Computed values

crystal  space group  system  functional  remark  result
beta-Si3N4  -  Sb_Si, charge 0, spin 1/2, about Cs symmetry, nucleus: N with 3 Si at 1.71 to 1.74 Å, 4.54 Å from the atom with the most spin, mean of 2 alike  DD-PBE0 on HSE06 geometries  this charge is never the stable one  isotropic ¹⁴N hyperfine coupling a 4.88 MHz; axial ¹⁴N hyperfine coupling b (A∥ = a + 2b) 0.42 MHz; quadrupole coupling eQVzz/h of ¹⁴N -2.08 MHz; net spin on the atom (in its Voronoi cell) 0.009 electrons
hexagonal GaN  -  (Fe_Ga + H_i) complex, charge 0, spin 2, about Cs symmetry, nucleus: N with 3 Ga at 1.92 to 1.94 Å and 1 Fe at 1.94 Å, 1.94 Å from the atom with the most spin  r2SCAN on HSE06 geometries  in a test radical the isotropic part was over 25% off the all-electron value  isotropic ¹⁴N hyperfine coupling a 3.80 MHz; axial ¹⁴N hyperfine coupling b (A∥ = a + 2b) 0.63 MHz
wurtzite AlN  P63mc  vacancy of Al, charge -1, spin 1, about Cs symmetry, nucleus: N with 3 Al at 1.79 to 1.82 Å, 3.37 Å from the atom with the most spin, mean of 2 alike  DD-PBE0 on HSE06 geometries  -  isotropic ¹⁴N hyperfine coupling a 4.33 MHz; axial ¹⁴N hyperfine coupling b (A∥ = a + 2b) 2.57 MHz; net spin on the atom (in its Voronoi cell) 0.107 electrons
Si2N2O  Cmc21, No. 36  (B_Si + H_i) complex, charge -1, spin 1/2, about C1 symmetry, nucleus: N with 3 Si at 1.71 to 1.74 Å, 2.59 Å from the atom with the most spin  HSE06 hybrid DFT  this charge is never the stable one  isotropic ¹⁴N hyperfine coupling a 4.96 MHz; axial ¹⁴N hyperfine coupling b (A∥ = a + 2b) 1.67 MHz; quadrupole coupling eQVzz/h of ¹⁴N -2.26 MHz; field-gradient asymmetry η 0.09; net spin on the atom (in its Voronoi cell) 0.027 electrons; net s spin on the atom (in its PAW sphere) 0.002 electrons